When the reaction (O)2BCl* + H2O → (O)2B(OH)* + HCl (co-reactant's ligand exchange; following O-H* + BCl3 → O-BCl2* + HCl and then O-H* + O-BCl2* → (O)2BCl* + HCl; the grafted B is bonded to two O of the surface) on SiO₂ (amorphous, OH coverage 4.1 nm⁻²) (in-plane supercell area of 1.45 nm²) is calculated with r²SCAN+rVV10 (remark: one patch of a glass that a learned potential made), the energy of the slab's highest occupied state with respect to vacuum prior to reaction is -8.36 eV, the E_LUMO of the slab vs. vacuum (before the step) is -2.13 eV and the out-of-plane dipole moment change per cell from the starting surface to the transition state (outward positive) is -0.29 e Å. When the reaction N-H* + N-Mg(C5H5)* → (N)2Mg* + CpH (later ligand exchange; following N-H* + MgCp2 → N-Mg(C5H5)* + CpH; the grafted Mg is bonded to one N and two NH2 of the surface) on (0001) face of β-Si₃N₄ bearing 6.0 NH₂ and 6.0 NH per 100 Å² (in-plane supercell area of 1.50 nm²) is calculated with r²SCAN+rVV10, the energy of the slab's highest occupied state with respect to vacuum prior to reaction is -5.00 eV, the E_LUMO of the slab vs. vacuum (before the step) is -1.12 eV, the out-of-plane dipole moment change per cell from the starting surface to the transition state (outward positive) is 0.69 e Å and the transition-state Hirshfeld charge of the reacting nitrogen atom is -0.37 e.